| formula | space group | system | functional | result |
|---|---|---|---|---|
| Sr₂PbTiO₆ | P4mm | - | DFT (PBE) | volume per atom 15 Å3/atom |
| ordered In₀.₄Ga₀.₂Al₀.₄Sb | Cm | -4.5% biaxial strain in the (001) plane, other dimensions held | r2SCAN meta-GGA | hole effective mass (harmonic mean over directions) 0.157 m_e; strain energy E_s 52.57 meV/atom; avg. in-plane stress (+ = tension) -6.515 GPa |
| SnGeHfSiO₈ | Imm2 | - | RPBE | m_e* 0.31 m_e |
| YAH (YAlO₃) | - | - | DFT (PBEsol) | relative energy vs. the Imma polymorph 83.19 meV/atom |